First-principles data

compound  symmetry  functional  result
zinc chromium nitride (ZnCrN2)  I-42d, no. 122  DFT-r2SCAN  imaginary part of the dielectric constant due to interband transitions at 0.5 eV 7.6; imaginary part of the dielectric constant due to interband transitions at 0.75 eV 5.6; imaginary part of the dielectric constant due to interband transitions at 1 eV 5.7; imaginary part of the dielectric constant due to interband transitions at 1.25 eV 15; imaginary part of the dielectric constant due to interband transitions at 1.5 eV 15; imaginary part of the dielectric constant due to interband transitions at 2 eV 8.8
ZrZn3 intermetallic  Pmmn, no. 59  DFT-r2SCAN  imaginary part of the dielectric constant due to interband transitions at 0.5 eV 57; imaginary part of the dielectric constant due to interband transitions at 0.75 eV 38; imaginary part of the dielectric constant due to interband transitions at 1 eV 23; imaginary part of the dielectric constant due to interband transitions at 1.25 eV 22; imaginary part of the dielectric constant due to interband transitions at 1.5 eV 20; imaginary part of the dielectric constant due to interband transitions at 2 eV 13
MgIn2Sn2 intermetallic  P4/mbm, no. 127  DFT-r2SCAN  imaginary part of the dielectric constant due to interband transitions at 3 eV 9.9; imaginary part of the dielectric constant due to interband transitions at 5 eV 2.0
yttrium palladium boride (Y2Pd6B)  R-3m, no. 166  DFT-r2SCAN  imaginary part of the dielectric constant due to interband transitions at 3 eV 17; imaginary part of the dielectric constant due to interband transitions at 5 eV 8.7
NiCuSn4 intermetallic  P4/mmm, no. 123  DFT-r2SCAN  imaginary part of the dielectric constant due to interband transitions at 3 eV 15; imaginary part of the dielectric constant due to interband transitions at 5 eV 6.0
niobium zinc nitride (Nb3Zn2N)  P4132, no. 213  DFT-r2SCAN  imaginary part of the dielectric constant due to interband transitions at 3 eV 18; imaginary part of the dielectric constant due to interband transitions at 5 eV 9.9
Pd4In intermetallic  C2/m, no. 12  DFT-r2SCAN  imaginary part of the dielectric constant due to interband transitions at 3 eV 9.8; imaginary part of the dielectric constant due to interband transitions at 5 eV 5.6
lanthanum tin nitride (La4Sn2N)  I4/mmm, no. 139  DFT-r2SCAN  imaginary part of the dielectric constant due to interband transitions at 0.5 eV 22; imaginary part of the dielectric constant due to interband transitions at 0.75 eV 16; imaginary part of the dielectric constant due to interband transitions at 1 eV 16; imaginary part of the dielectric constant due to interband transitions at 1.25 eV 16; imaginary part of the dielectric constant due to interband transitions at 1.5 eV 15; imaginary part of the dielectric constant due to interband transitions at 2 eV 12